bcc Mo(211) with one adsorbed Ru atom per cell, 146 Å² surface cell; r²SCAN; mean Mo-Ru bond length between added atoms and the substrate: 2.76 Å